DFT results

crystal, space group, case, functional, remark, result
H_i in a-In-Ga-Zn-O (In:Ga:Zn = 1:1:4), -, "EF at CBM, ½H2 as reference state, 156-atom structure no. 3", HSE06 (relaxed in HSE06), "a learned potential made the glass; the activation energy is too high, to judge by measurements", "combined formation (lowest) and long-range migration energy, E_f + Eb, in the +1 charge state 0.31 eV"
interstitial N2 molecule in amorphous In-Ga-Zn oxide (In:Ga:Zn = 3:1:1), -, "adjacent to a void, where the charge 0 state is an N2 molecule with no metal bound to either N, Fermi energy at the conduction band edge, relative to gaseous N2", DD-PBE0, a learned potential made the glass; not checked against measurements; without dispersion; one site in one model, energy required to form the defect in charge state 0 1.57 eV
180° domain wall on the (11-20) plane in wurtzite GaN, -, "armchair inversion domain boundary, +1% biaxial strain perpendicular to the c axis", r2SCAN+rVV10, this method missed its lab check, expansion normal to the domain wall 6 pm
gas-phase dissociative ionization e⁻ + PhCOOH → C7H5O2 (SMILES [O]C(=O)c1ccccc1) + H⁺ + 2 e⁻, -, parent molecule: benzoic acid, B2GP-PLYP-D3(BJ)//ωB97X-D3(BJ), this method's mean absolute error is over its lab check's limit, thermochemical onset at 0 K 18.10 eV
"hydroxylated monoclinic ZrO2(-111) surface bearing 4.5 bridging OH/nm², after 3.0 OH/nm² were substituted by Br", -, 1.33 nm² surface cell, r2SCAN+rVV10, -, "initial-state mean Bader charge of the surface zirconium atoms that go on to bond 1 added Br 2.68 e; post-modification mean Bader charge of surface Zr bound to 1 added Br 2.64 e; average initial length of the Zr–O back bonds left unbroken by the modification, for surface Zr atoms that bond to 1 added Br 2.174 Å; average length of the unbroken Zr–O back bonds after surface modification, for surface Zr atoms with 1 added Br attached 2.156 Å"
2H-MoS2, P63/mmc, interstitial H, DFT-HSE06, a charge may not be stable; not checked against measurements, zero-phonon line for hole capture in charge state 0 0.96 eV; reorganisation energy λ for hole capture by a centre of charge 0 0.67 eV; mean phonon energy of the q → q + 1 hole-capture transition with q = 0 38 meV; lower-bound estimate of the Huang–Rhys parameter S for hole trapping in charge state 0 17.7; classical nonradiative hole-trapping barrier (defect charge 0 before capture) 0.03 eV
gas-phase DEA reaction CF2Cl + e⁻ → CF2⁻ + Cl, -, -, r2SCAN-D4//ωB97X-D3(BJ), not checked against measurements, thermochemical onset at 0 K 2.03 eV
reactant complex of the gas-phase ligand exchange Ir(acac)(CO)2 + Al(CH3)2Cl → IrCl(CO)2 + Al(acac)(CH3)2, -, singlet; acac: acetylacetonate, ωB97X-D3(BJ), -, entropy relative to the separated reactants at 298 K and 1 bar -193.2 J/(mol K); Hirshfeld charge of the first reactant fragment 0.33 e
CH3C(N)NC(CH)O* → CH3C(N)N* + CHCO* on Cu(111), -, -, harmonic transition-state theory on rev-vdW-DF2, this method missed its lab check on barriers, "log10 of the forward rate coefficient in s⁻¹ at 200 °C 3.5; log10 of the forward rate coefficient in s⁻¹ at 300 °C 5.3; log10 of the forward rate coefficient in s⁻¹ at 400 °C 6.6; log10(k_rev/s⁻¹) at 300 °C, per site at unit coverages 9.8"
Mo5Si3 (pentamolybdenum trisilicide), #140, "(100) surface, outer planes as cut: Mo2/Mo2/Si2/Mo2 at depths of 0.0/0.5/1.0/1.9 Å, axes: 9.7 × 9.7 × 4.9 Å", RPBE//rev-vdW-DF2, not checked against measurements, surface energy γ (at mid-range chemical potentials) 2.84 J/m2
"wurtzite AlN co-doped with 25% Mg and 25% Zr on the cation sublattice, with the dopants forming complete columns along the c axis", -, "no applied stress or strain, modeled with an Al24Mg12Zr12N48 cell", DFT-PBEsol, -, static k value perpendicular to the c-axis at fixed strain 10.34; ε∥(0) for E ∥ c at fixed strain 18.43
Zr(OEt)4 adsorbed on α-cristobalite SiO2(101) with 4.9 single silanols per nm², -, "coverage 0.61 per nm², intact", HSE06-D3//r2SCAN+rVV10, "the same calculation in r2SCAN+rVV10 missed its lab check; counts from the monomer, though the vapour can be largely dimers", "adsorption energy, negative when adsorption is favourable -1.51 eV"
adsorbate-free Rh(111), -, "N atom (bonded to 3 F, and to Rh of the surface) of intact adsorbed NF3, adsorbed at a surface density of 1.01 × 10¹⁴ per cm²", r2SCAN ΔSCF on r2SCAN+rVV10 geometries, "not checked against measurements; at best metastable, as a reacted form is lower", "N 1s binding energy shift relative to N bonded to 3 F in gas-phase NF3, with the work function of the adsorbate-free surface added -4.36 eV; initial-state (IS) shift of the N 1s core-electron binding energy from that of N attached to 3 F in gaseous NF3, corrected by adding the adsorbate-free surface's work function 1.22 eV; final-state (FS) term of the N 1s CLS (ref. N bound to 3 F in NF3 gas, adsorbate-free surface WF added) -5.58 eV"
step N2H4* + Cl* → NH2NH* + HCl* on Mo(110) with a preadsorbed Cl coverage of 8.9 nm⁻², -, surface cell area 1.12 nm², rev-vdW-DF2, "not checked against measurements; the layer rearranges into a higher form than its reference, and a lower one may exist", "reaction energy E_rxn, non-interacting separate adsorbates 0.13 eV"
amorphous InGaZnO4, -, "Ga atom (bonded to 4 O; 3.18 Å from the defect) at interstitial H (charge -1; as H on metal; nearest metals Ga at 1.9 Å, In at 1.9 Å, Ga at 3.2 Å, Ga at 3.2 Å and Ga at 3.4 Å)", DFT-r2SCAN, such values missed their lab check; a learned potential made the glass; usually not the lowest form at this charge; includes a lasting rearrangement of the glass, ⁷¹Ga quadrupole coupling C_Q (eQV_zz/h) 15.2 MHz; η (EFG) 0.19
"Cr–Re pair (neutral atoms, isolated)", -, best candidate found for the electronic ground state, scalar-relativistic r2SCAN, -, energy of the next electron configuration found above the lowest at 0.3 Å separation 0.75 eV; energy of the next electron configuration found above the lowest at 0.4 Å separation 0.08 eV; energy of the next electron configuration found above the lowest at 0.45 Å separation 0.06 eV; energy of the next electron configuration found above the lowest at 0.5 Å separation 0.11 eV; energy of the next electron configuration found above the lowest at 0.6 Å separation 0.34 eV; energy of the next electron configuration found above the lowest at 0.7 Å separation 0.22 eV